Simulation summary

formula	space group	system	theory	average nearest-neighbor distance ⟨dNN⟩ [Å]	film thickness measured between the outermost atomic centers [Å]	shortest interatomic contact [Å]
(11-20)-oriented Ag4Al3 surface	No. 160	4.4 Å film	r²SCAN	2.685	2.935	2.620